According to transition-state theory on optB88-vdW//r2SCAN+rVV10, tetrakis(dimethylamido)hafnium adsorbed on a full inhibitor layer of acetic acid (bound by AcOH + OH* → C2H3O2* + H2O; 3.9 per nm²), less one molecule per cell, on amorphous Ta2O5 with 4.7 OH per nm² (1.27 nm² cell, gas at 10 Pa) (remark: not checked against measurements; one patch of a glass that a learned potential made; the slab has a lower form; with estimated vibrations) has a log10 of the equilibrium fractional coverage by the intact molecule, ignoring reactions (250 °C) of -5.8.
At the transition-state theory on r2SCAN+rVV10 level, the reaction O-[C3H9Si]* + ZnEt2 → O-ZnEt* + [C3H9Si]Et (ZnEt2 = diethylzinc) at a full inhibitor layer of (dimethylamino)trimethylsilane (bound by SiMe3(NMe2) + H* → SiC3H9* + C2H7N; 2.8 per nm²) on amorphous SiO₂ with 4.1 OH/nm² (A = 1.45 nm², P = 10 Pa) (remark: not checked against measurements; one patch of a glass that a learned potential made; the slab has a lower form; with estimated vibrations) shows a log10 of the net rate per site in s⁻¹, ignoring competing reactions (150 °C) of -18.9, a log10 of the net rate per site in s⁻¹, ignoring competing reactions (250 °C) of -15.6 and a log10 of the net rate per site in s⁻¹, ignoring competing reactions (350 °C) of -13.3.
At the LAK on r2SCAN geometries level, an O atom (bonded to 4 In at 2.16 to 2.29 Å) in amorphous In-Ga-Zn-O (In:Ga:Zn = 10:1:1) (defect-free quenched configuration #1) (remark: such values missed their lab check; a learned potential made the glass) shows a quadrupole coupling C_Q of ¹⁷O of -1.55 MHz.
According to r²SCAN, near-interfacial H_i defect in an a-HfO₂/a-InGaZnO₄ stack (3.3 Å inside a-HfO₂ from interface 2, coordinated by 1 O (q = +1) or by 1 Hf and 1 In (q = -1)) (remark: one site in one model; shallow levels aren't counted) has a stable charge across the gap of amorphous InGaZnO4 of 1 e.
At the HISS level, the (V(O)–V(Ga)) defect complex in InGaZnO₄ (space group P2/m, no. 10) (with an ordered cation distribution, O site with local environment 2 Ga + 2 Zn, mean neighbour distance 1.99 Å, net spin moment 1 μB when the charge is +2 and 2 μB when it is +1, in a metastable geometry when it is +2) (remark: may be a broken-symmetry spin state; one charge is never the lowest (negative U); such values missed their lab check) shows a relaxation energy (charge +2, from the geometry of charge +1) of 1.20 eV, a Huang Rhys factor (charge +2, from the geometry of charge +1) of 37, an effective phonon energy (charge +2, along the +2/+1 configuration coordinate) of 28 meV, a relaxation energy (charge +1, from the geometry of charge +2) of 1.28 eV, a Huang Rhys factor (charge +1, from the geometry of charge +2) of 36 and an effective phonon energy (charge +1, along the +2/+1 configuration coordinate) of 32 meV.
According to HSE, freestanding 1T-HfS₂ monolayer with one Cl adatom (remark: one charge is never the lowest in HSE06 (negative U); such values missed their lab check) has a transition level above valence band (+1/0) of 1.38 eV, a transition level below conduction band (+1/0) of 0.80 eV, a transition level relative to the vacuum level (+1/0) of -5.68 eV, a transition level above valence band (0/-1) of 0.54 eV, a transition level below conduction band (0/-1) of 1.65 eV and a transition level relative to the vacuum level (0/-1) of -6.52 eV.
According to RPBE//r2SCAN+rVV10, thiophene adsorbed on clean TiN (100) facet (supercell area of 1.16 nm²) (remark: not checked against measurements) has a molecular adsorption energy (negative if bound) of 0.38 eV.
At the transition-state theory on HSE06-D3(BJ)//r2SCAN+rVV10 level, the reaction Ru(cymene)(chd) → Ru(cymene)* + chd (Ru(cymene)(chd) = (1,3-cyclohexadiene)(p-cymene)ruthenium) on β-Si3N4(0001) with 6.0 OH and 6.0 NH per nm² (1.50 nm² cell, gas at 10 Pa) (remark: r2SCAN+rVV10 missed its lab check on sticking probabilities; a lower path may exist; from a constrained structure, not a true saddle; the slab has a lower form; with estimated vibrations) shows a log10 of the net rate per site in s⁻¹, ignoring competing reactions (150 °C) of -29.9, a log10 of the net rate per site in s⁻¹, ignoring competing reactions (250 °C) of -24.5, a log10 of the net rate per site in s⁻¹, ignoring competing reactions (350 °C) of -20.8 and a log10 of the net rate per site in s⁻¹, ignoring competing reactions (450 °C) of -18.2.
At the r2SCAN+rVV10 level, the etch step (*Si)2(*SiH)Si(OH) + H2O(g) → (*Si)2Si(OH)2 + *SiH2 (H2O breaking the Si-Si dimer bond) on OH,H-co-terminated Si(100)-(2×1), one OH and one H per dimer, with same-side placement of every OH in the row (cell area 1.18 nm²) shows a Si-O distance at the transition state (a bond that the reaction forms) of 1.87 Å, a Si-H distance at the transition state (a bond that the reaction forms) of 2.24 Å, a O-H distance at the transition state (a bond that the reaction breaks) of 1.00 Å, a Si-Si distance at the transition state (a bond that the reaction breaks) of 3.22 Å and a lower bound on the transition state's imaginary frequency of 175 cm-1.
According to LAK on r2SCAN geometries, a Ga atom (bonded to 4 O at 1.83 to 1.88 Å) (the 2nd highest in coupling of 3 such) in amorphous ternary oxide containing gallium and zinc in a mole ratio of 1 to 2 (defect-free quenched configuration #2) (remark: such values missed their lab check; a learned potential made the glass; the sign means little, as η is near 1) has a quadrupole coupling C_Q of ⁷¹Ga of 13.1 MHz.
At the harmonic transition-state theory on r2SCAN+rVV10//rev-vdW-DF2 level, the reaction CH3C(CH2)OH* → CH3C(CH)OH* + H* on Ru/Si-terminated CsCl-type RuSi(110) (remark: the same calculation in rev-vdW-DF2 missed its lab check on barriers) shows a log10 of the forward rate constant in s⁻¹ (200 °C) of 2.2, a log10 of the forward rate constant in s⁻¹ (300 °C) of 4.0, a log10 of the forward rate constant in s⁻¹ (400 °C) of 5.2, a log10 of the backward rate constant in s⁻¹ (300 °C, per site at unit coverages) of 5.7 and a log10 of the reaction probability per collision from the gas (300 °C) of -4.4.
At the detailed balance with unit sticking on RPBE//rev-vdW-DF2 level, NH3 adsorbed on Ir(111) (remark: the same calculation in rev-vdW-DF2 missed its lab check on binding energies) shows a log10 of the desorption rate constant in s⁻¹ (200 °C) of 8.8, a log10 of the desorption rate constant in s⁻¹ (300 °C) of 9.9 and a log10 of the desorption rate constant in s⁻¹ (400 °C) of 10.7.
According to r²SCAN, vacancy-compensated layered hexagonal Al₀.₇₅Sc₀.₂₅N (buckling fixed at zero, 6.25 cation% Ca, 2.08% of N sites vacant) (fully relaxed Al₃₃Sc₁₂Ca₃N₄₇ supercell, one special quasi-random structure) (remark: the same calculation in HSE06 missed its lab check) has a calculated band gap (counting any defect levels) of 1.79 eV.
According to RPBE, diffusion of the Ge(Rh)-V(Rh) complex in Rh (space group Fm3̄m, no. 225) (path: the lowest for long-range travel) has a migration barrier of 1.38 eV.
At the r2SCAN ΔSCF on r2SCAN+rVV10 geometries level, a surface O atom (bonded to 2 Al, and to Si of the adsorbate; accepting an H bond from O; 0.2 Å above the adsorbate-free surface's top heavy atom) beside the adsorbed product of the step O-H* + SiHCl3 → O-SiHCl2* + HCl on hydroxyl-terminated α-Al₂O₃(0001) at a bridging OH coverage of 15.3 nm⁻² (surface coverage 0.73 nm⁻²) (remark: its lab check passed, but had no case like this; the product may have lower forms) shows a core-level O 1s binding energy (from the vacuum level of the adsorbate-free surface, calibrated to one measured line) of 535.40 eV, a core-level O 1s binding-energy shift (relative to the substrate's own line) of 1.16 eV, an initial-state part of the O 1s shift (relative to the substrate's own line) of 0.89 eV and a final-state (screening) part of the O 1s shift (relative to the substrate's own line) of 0.27 eV.
According to one-shot HSE06 on r2SCAN+rVV10 orbitals and geometries, an M-phase (P21/c) ZrO₂ (110) film with 10 layers of metal ions and vacuum on both sides (no adsorbates) (remark: not checked against measurements; the k-mesh can miss a band edge) has an electron affinity (from the bulk band edge, mean of both faces) of 1.52 eV.